* monoclinic ZrO2 (P21/c), N on O's site next to N on O's site, charge +1, spin 1/2, on the O site with 3 Zr at a mean 2.09 Å and the O site with 3 Zr at a mean 2.09 Å, about C1 symmetry, nucleus: Zr with 6 O at 2.04 to 2.30 Å and 1 N at 2.22 Å, 3.07 Å from the atom with the most spin: r2SCAN on HSE06 geometries quadrupole coupling eQVzz/h of ⁹¹Zr -25.7 MHz, net spin on the atom (in its Voronoi cell) 0.045 electrons